Calculated properties

[r2SCAN] Ni₅Pt₇ (P2/m), neutral missing platinum atom (V_Pt) (next to 2 Ni and 10 Pt), 24-atom supercell, Pt-rich conditions: energy of formation = 0.99 eV
[PBEsol] Ti₂Zr₂HfN₅ (Immm), neutral antisite titanium on the zirconium sublattice (Ti_Zr), pure-element reservoirs, 50-atom supercell: energy of formation = 0.10 eV
[PET-MAD-S 1.6 (machine-learned potential)] PtRhYSi₂ (I4̄m2), neutral rhodium self-interstitial (Rhᵢ), pure-element reservoirs, 25-atom supercell: energy of formation = 2.07 eV
[r²SCAN+D3(BJ)] Sn₂Hf₃Se₅Te₅ (P1), neutral missing selenium atom (V_Se) (site 5 of 5), pure-element reservoirs, 30-atom supercell: energy of formation = 3.62 eV
[optB86b-vdW] Hf₂GeAs₃ (P4̄m2), neutral missing germanium atom (V_Ge), pure-element reservoirs, 24-atom supercell (remark: doubtful: it includes the strain energy of another functional's geometry): energy of formation = 0.29 eV
[rev-vdW-DF2] Hf2ZrIrAu2Al3 (Amm2), neutral Au vacancy, 36-atom cell, from the pure elements (remark: doubtful: it includes the strain energy of another functional's geometry): energy of formation = 3.22 eV
[PBEsol] Ru₂YbGe₂ (I4/mmm), neutral missing germanium atom (V_Ge), pure-element reservoirs, 25-atom supercell: energy of formation = 3.57 eV
[rev-vdW-DF2] Hf4RhAu (P4/mmm), neutral Hf vacancy (12-fold site), 24-atom cell, from the pure elements (remark: doubtful: it includes the strain energy of another functional's geometry): energy of formation = 3.44 eV
[HSE06] LaMnGe (P4/nmm), neutral Mn-on-La antisite, 24-atom cell, from the pure elements (remark: doubtful: it includes the strain energy of another functional's geometry): energy of formation = 1.28 eV
[r²SCAN+SOC] Pt₃Ti₅ (Cmmm), neutral missing platinum atom (V_Pt) (next to 4 Pt and 8 Ti), 32-atom supercell, Pt-rich conditions (remark: doubtful: it includes the strain energy of another functional's geometry): energy of formation = 3.33 eV
[HSE06] Rh₃RuCa₂Si₄ (P4̄m2), neutral ruthenium self-interstitial (Ruᵢ), pure-element reservoirs, 30-atom supercell (remark: doubtful: it includes the strain energy of another functional's geometry): energy of formation = 1.43 eV
[r2SCAN] Cu₂LaSrAs₂ (P3̄m1), neutral antisite strontium on the lanthanum sublattice (Sr_La), pure-element reservoirs, 24-atom supercell: energy of formation = 0.63 eV
[LDA] Pt₂TaSSe₅ (Cm), neutral missing tantalum atom (V_Ta), pure-element reservoirs, 36-atom supercell (remark: doubtful: it includes the strain energy of another functional's geometry): energy of formation = 2.44 eV
[AM05] Pt₄Ca₃Si₂ (C2/m), neutral missing platinum atom (V_Pt) (3-fold site), pure-element reservoirs, 27-atom supercell (remark: doubtful: it includes the strain energy of another functional's geometry): energy of formation = 2.28 eV
[vdW-DF2] ZnAg₁₄Au (Amm2), neutral antisite zinc on the silver sublattice (Zn_Ag) (site 1 of 7), pure-element reservoirs, 32-atom supercell (remark: doubtful: it includes the strain energy of another functional's geometry): energy of formation = -0.28 eV
[OFR2] MoWZr₂S₈ (Pmm2), neutral fluorine interstitial (Fᵢ), pure-element reservoirs, 24-atom supercell (remark: doubtful: it includes the strain energy of another functional's geometry): energy of formation = -1.36 eV
[TM] Ga₂Ni₄YLa (P6̄m2), neutral gallium self-interstitial (Gaᵢ), pure-element reservoirs, 32-atom supercell (remark: doubtful: it includes the strain energy of another functional's geometry): energy of formation = -0.06 eV
[HSE06] Zr₂Sr₂Sb₂OF₂ (I4/mmm), neutral missing strontium atom (V_Sr), pure-element reservoirs, 36-atom supercell (remark: doubtful: it includes the strain energy of another functional's geometry): energy of formation = 3.62 eV
[HSE06] Rh₆Ca₂B (Fm3̄m), neutral antisite rhodium on the calcium sublattice (Rh_Ca), pure-element reservoirs, 36-atom supercell (remark: doubtful: it includes the strain energy of another functional's geometry): energy of formation = 1.68 eV
[PBEsol+D3(BJ)] In7GaTe2Se6 (P3m1), neutral In vacancy (site 6 of 7), 48-atom cell, from the pure elements (remark: doubtful: it includes the strain energy of another functional's geometry): energy of formation = 2.53 eV
[r2SCAN] Ag₅Y (F4̄3m), neutral missing yttrium atom (V_Y), 24-atom supercell, Ag-rich conditions: energy of formation = 1.82 eV
[HSE06] C14 Ni₃Nb₂Si, neutral antisite niobium on the nickel sublattice (Nb_Ni), pure-element reservoirs, 36-atom supercell (remark: doubtful: it includes the strain energy of another functional's geometry): energy of formation = 0.09 eV
[rVV10] AlCu₃Ti₂ (P6₃/mmc), neutral antisite aluminum on the titanium sublattice (Al_Ti), pure-element reservoirs, 36-atom supercell (remark: doubtful: it includes the strain energy of another functional's geometry): energy of formation = -0.23 eV
[optPBE-vdW] AlInCu₂SSe₃ (P1), neutral xenon interstitial (Xeᵢ), pure-element reservoirs, 40-atom supercell (remark: doubtful: it includes the strain energy of another functional's geometry): energy of formation = 4.84 eV